First-principles data

In the lab, TlCl (Fm-3m) shows a density of 6.37 g/cm³ (NaCl structure). Within optB86b-vdW, B1 TlCl is found to have a density ρ of 6.09 g/cm³ and a formation energy ΔEcp relative to the most competing phases of 13 meV/atom.